formula  symmetry  functional  result
NdCrOS2  C2/m  r²SCAN  square root of the per-axis mean-square displacement (MSD) of Nd at 298 K 0.071 Å; square root of the per-axis mean-square displacement (MSD) of Cr at 298 K 0.068 Å; square root of the per-axis mean-square displacement (MSD) of O at 298 K 0.074 Å; square root of the per-axis mean-square displacement (MSD) of S at 298 K 0.075 Å
orthorhombic BaVO₃Cl  Pnma, no. 62  r²SCAN  square root of the per-axis mean-square displacement (MSD) of Ba at 298 K 0.105 Å; square root of the per-axis mean-square displacement (MSD) of V at 298 K 0.083 Å; square root of the per-axis mean-square displacement (MSD) of O at 298 K 0.108 Å; square root of the per-axis mean-square displacement (MSD) of Cl at 298 K 0.121 Å
tetragonal In₂SbP  I-42d, no. 122  r²SCAN+rVV10  square root of the per-axis mean-square displacement (MSD) of In at 298 K 0.114 Å; square root of the per-axis mean-square displacement (MSD) of Sb at 298 K 0.108 Å; square root of the per-axis mean-square displacement (MSD) of P at 298 K 0.103 Å
Ba4GaSbO8  Cmmm  r²SCAN  square root of the per-axis mean-square displacement (MSD) of Ba at 298 K 0.080 Å; square root of the per-axis mean-square displacement (MSD) of Ga at 298 K 0.077 Å; square root of the per-axis mean-square displacement (MSD) of Sb at 298 K 0.059 Å; square root of the per-axis mean-square displacement (MSD) of O at 298 K 0.090 Å
apatite-type Sr₅V₃O₁₂Br  -  r²SCAN  square root of the per-axis mean-square displacement (MSD) of Sr at 298 K 0.101 Å; square root of the per-axis mean-square displacement (MSD) of V at 298 K 0.085 Å; square root of the per-axis mean-square displacement (MSD) of O at 298 K 0.123 Å; square root of the per-axis mean-square displacement (MSD) of Br at 298 K 0.114 Å
rhombohedral Ba-Pt compound Ba₂Pt  R-3m, no. 166  r²SCAN+rVV10  square root of the per-axis mean-square displacement (MSD) of Ba at 298 K 0.150 Å; square root of the per-axis mean-square displacement (MSD) of Pt at 298 K 0.153 Å
cubic Y₃Sb₅O₁₂  I-43m, no. 217  r²SCAN  square root of the per-axis mean-square displacement (MSD) of Y at 298 K 0.080 Å; square root of the per-axis mean-square displacement (MSD) of Sb at 298 K 0.077 Å; square root of the per-axis mean-square displacement (MSD) of O at 298 K 0.093 Å
tetragonal AgMn₂InS₄ (silver manganese indium sulfide)  I-42m, no. 121  r²SCAN  square root of the per-axis mean-square displacement (MSD) of Ag at 298 K 0.171 Å; square root of the per-axis mean-square displacement (MSD) of Mn at 298 K 0.124 Å; square root of the per-axis mean-square displacement (MSD) of In at 298 K 0.118 Å; square root of the per-axis mean-square displacement (MSD) of S at 298 K 0.119 Å
orthorhombic Ba₂MgAs₂ (barium magnesium arsenide)  Cmc2₁, no. 36  r²SCAN+rVV10  square root of the per-axis mean-square displacement (MSD) of Ba at 298 K 0.108 Å; square root of the per-axis mean-square displacement (MSD) of Mg at 298 K 0.111 Å; square root of the per-axis mean-square displacement (MSD) of As at 298 K 0.101 Å
X2-YSO  C2/c, no. 15  r²SCAN  square root of the per-axis mean-square displacement (MSD) of Y at 298 K 0.070 Å; square root of the per-axis mean-square displacement (MSD) of Si at 298 K 0.064 Å; square root of the per-axis mean-square displacement (MSD) of O at 298 K 0.088 Å
rhombohedral CeCr(BO₃)₂  R-3, no. 148  r²SCAN+U  square root of the per-axis mean-square displacement (MSD) of Ce at 298 K 0.082 Å; square root of the per-axis mean-square displacement (MSD) of Cr at 298 K 0.063 Å; square root of the per-axis mean-square displacement (MSD) of B at 298 K 0.074 Å; square root of the per-axis mean-square displacement (MSD) of O at 298 K 0.088 Å
orthorhombic RbEr₂Cu₃S₅ (rubidium erbium copper sulfide)  Cmcm, no. 63  r²SCAN  square root of the per-axis mean-square displacement (MSD) of Rb at 298 K 0.120 Å; square root of the per-axis mean-square displacement (MSD) of Er at 298 K 0.083 Å; square root of the per-axis mean-square displacement (MSD) of Cu at 298 K 0.139 Å; square root of the per-axis mean-square displacement (MSD) of S at 298 K 0.087 Å
orthorhombic Ni-Pt compound NiPt₅  Cmmm, no. 65  r²SCAN  square root of the per-axis mean-square displacement (MSD) of Ni at 298 K 0.080 Å; square root of the per-axis mean-square displacement (MSD) of Pt at 298 K 0.069 Å
orthorhombic magnesium selenate  Cmcm, no. 63  r²SCAN  square root of the per-axis mean-square displacement (MSD) of Mg at 298 K 0.085 Å; square root of the per-axis mean-square displacement (MSD) of Se at 298 K 0.070 Å; square root of the per-axis mean-square displacement (MSD) of O at 298 K 0.091 Å
LaPN2  C2/c  r²SCAN  square root of the per-axis mean-square displacement (MSD) of La at 298 K 0.084 Å; square root of the per-axis mean-square displacement (MSD) of P at 298 K 0.105 Å; square root of the per-axis mean-square displacement (MSD) of N at 298 K 0.102 Å
tetragonal Ti-Cr-Ga compound TiCr₅Ga₂  P-4m2, no. 115  r²SCAN  square root of the per-axis mean-square displacement (MSD) of Ti at 298 K 0.072 Å; square root of the per-axis mean-square displacement (MSD) of Cr at 298 K 0.074 Å; square root of the per-axis mean-square displacement (MSD) of Ga at 298 K 0.072 Å
Al4SnS7  Pmn21  r²SCAN  square root of the per-axis mean-square displacement (MSD) of Al at 298 K 0.106 Å; square root of the per-axis mean-square displacement (MSD) of Sn at 298 K 0.137 Å; square root of the per-axis mean-square displacement (MSD) of S at 298 K 0.116 Å
BaScSe2F  P4/mmm  r²SCAN  square root of the per-axis mean-square displacement (MSD) of Ba at 298 K 0.114 Å; square root of the per-axis mean-square displacement (MSD) of Sc at 298 K 0.081 Å; square root of the per-axis mean-square displacement (MSD) of Se at 298 K 0.097 Å; square root of the per-axis mean-square displacement (MSD) of F at 298 K 0.121 Å
hexagonal CaAl₂P₂ (calcium aluminum phosphide)  P6₃/mmc, no. 194  r²SCAN  square root of the per-axis mean-square displacement (MSD) of Ca at 298 K 0.089 Å; square root of the per-axis mean-square displacement (MSD) of Al at 298 K 0.087 Å; square root of the per-axis mean-square displacement (MSD) of P at 298 K 0.082 Å
trigonal BaSnV₂O₈ (barium tin vanadium oxide)  P-3, no. 147  r²SCAN  square root of the per-axis mean-square displacement (MSD) of Ba at 298 K 0.145 Å; square root of the per-axis mean-square displacement (MSD) of Sn at 298 K 0.088 Å; square root of the per-axis mean-square displacement (MSD) of V at 298 K 0.091 Å; square root of the per-axis mean-square displacement (MSD) of O at 298 K 0.130 Å
Hf6CoBi2  P-62m  r²SCAN  square root of the per-axis mean-square displacement (MSD) of Hf at 298 K 0.076 Å; square root of the per-axis mean-square displacement (MSD) of Co at 298 K 0.095 Å; square root of the per-axis mean-square displacement (MSD) of Bi at 298 K 0.069 Å
triclinic BaBiO(AsO₄)  P-1, no. 2  r²SCAN  square root of the per-axis mean-square displacement (MSD) of Ba at 298 K 0.108 Å; square root of the per-axis mean-square displacement (MSD) of Bi at 298 K 0.098 Å; square root of the per-axis mean-square displacement (MSD) of As at 298 K 0.097 Å; square root of the per-axis mean-square displacement (MSD) of O at 298 K 0.123 Å
cubic Ba₂MnIrO₆ (barium manganese iridium oxide)  Fm-3m, no. 225  r²SCAN+U  square root of the per-axis mean-square displacement (MSD) of Ba at 298 K 0.079 Å; square root of the per-axis mean-square displacement (MSD) of Mn at 298 K 0.081 Å; square root of the per-axis mean-square displacement (MSD) of Ir at 298 K 0.054 Å; square root of the per-axis mean-square displacement (MSD) of O at 298 K 0.104 Å
orthorhombic MgGaMoO₄ (magnesium gallium molybdenum oxide)  Imma, no. 74  r²SCAN+U  square root of the per-axis mean-square displacement (MSD) of Mg at 298 K 0.070 Å; square root of the per-axis mean-square displacement (MSD) of Ga at 298 K 0.060 Å; square root of the per-axis mean-square displacement (MSD) of Mo at 298 K 0.056 Å; square root of the per-axis mean-square displacement (MSD) of O at 298 K 0.069 Å